Computed values

| compound | space group | case | theory | remark | result |
|---|---|---|---|---|---|
| Mn$_{4}$AlGa$_{3}$Ge$_{4}$ | I4mm, tetragonal | - | DFT-HSE06 | - | calculated electronic band gap 0.00 eV |
| MnPd4 | I4/m | - | DFT-PBEsol | not the ground state | DOS near E$_{F}$ (about ±0.2 eV) 1.136 states/eV per atom; spin polarization around the Fermi energy 18.42 %; largest local magnetic moment (spin contribution) 3.983 μB |
| Co3Si | I4/mmm | (100) surface, 5.3 Å film | DFT-HSE06 | - | total magnetic moment per atom 1.24 μB per atom |
| YNb$_{2}$B$_{6}$ | P6/mmm, hexagonal | - | r2SCAN+SOC | doubtful: it includes the strain energy of another functional's geometry | ΔH$_{f}$ -0.74 eV per atom |